Calculated properties

otherwise H-terminated Si(001)-2×1, band of the antisymmetric deformation of GeH3 bonded to Ge (2 modes per cell) at the reacting site after the step GeH4(g) → GeH3* + H* (at the two atoms of one dimer (bare Si and bare Ge)), supercell cross-section 2.4 nm² by DFT (PBEsol) (remark: not checked against measurements; the product may have lower forms; rough, from few k-points) → infrared intensity (per cell, summed over both in-plane directions) 87 km/mol
β-Si3N4(0001) with 6.0 NH2 and 6.0 NH per nm², band of the bend of NH bonded to two Si (the lower in wavenumber of 2 such; one mode per cell) at the reacting site after the step N-H* + SiMe2(NMe2)2 → N-SiMe(NMe2)2* + CH4, 1.5 nm² cell by DFT (PBEsol) (remark: not checked against measurements; the product may have lower forms; rough, from few k-points) → infrared intensity (per cell, summed over both in-plane directions) 19 km/mol